| compound | symmetry | method | remark | excess enthalpy over a mechanical mixture of P6/mmm Be₂Hf and P6/mmm Be₂Zr [meV/atom] |
|---|---|---|---|---|
| Be₄HfZr | C2/m | LDA | doubtful: it includes the strain energy of another functional's geometry | 0.484 |